compound & space group & method & 400–700 nm absorption cross section per volume of a sphere in water in the small-particle limit [μm²/μm³] & 700–1350 nm absorption cross section per volume of a sphere in water in the small-particle limit [μm²/μm³] \\
\hline
Y$_{5}$S$_{6}$ & C2/m & r2SCAN & 22 & 25 \\
BaSr$_{2}$LaPt & P4/mmm & r2SCAN & 37 & 8.4 \\
MgIr2Si2 & I4/mmm & r2SCAN & 17 & 6.5 \\
La4NiRh & P21/m & r2SCAN & 18 & 5.1 \\
Nb$_{2}$CAs MAX phase & - & r2SCAN & 14 & 4.7 \\
Sr$_{3}$Au$_{3}$Zn$_{2}$ & Cmcm & r2SCAN & 27 & 5.4 \\
PtAgAu$_{2}$ & Cm & r2SCAN & 21 & 4.9 \\
Pd6BiSb & Pmma & r2SCAN & 19 & 4.9 \\
ScRuAs & P-62m & r2SCAN & 11 & 5.6 \\
V$_{5}$Co & Cmmm & r2SCAN & 11 & 3.8 \\
SrAu$_{6}$In$_{2}$Al$_{2}$ & C2/m & r2SCAN & 16 & 3.4 \\
Er$_{10}$Ru$_{10}$C$_{19}$ & Cm & r2SCAN & 11 & 5.4 \\